Calculated properties

Compound  Symmetry  Theory  Remark  Result
orthorhombic MnPtSi  Pnma, No. 62  r²SCAN  -  computed band gap 0.00 eV
MgNi2Sn  Fm-3m  the RPA on formation and cohesion (on PBEsol's orbitals)  from white Sn  RPA formation energy -0.31 eV/atom